{"compound": "InGaAlP3", "space_group": "#156", "system": "-2.25% uniaxial deformation along [1-100]", "method": "PET-OMAD-S (machine-learned potential)", "V/N [Å^3/atom]": 22}